DFT results

orthorhombic Al12Ni2Rh6Ru3Ir (space group Fmm2, orthorhombic) by optB86b-vdW (remark: doubtful: it includes the strain energy of another functional's geometry) -> energy relative to the composition-weighted average of Ru2Rh3NiAl6 and Ir2Rh3NiAl6 in their Pmmm forms -9.349 meV per atom